crystal	symmetry	functional	remark	result
TaW3	R-3m, No. 166	EAM (force field)	-	highest zone-centre vibration of the computed cell 190.0 cm⁻¹
W5HfTa2	P-4m2, No. 115	DFT-HSE06	without LO-TO splitting	top optical phonon 206 cm⁻¹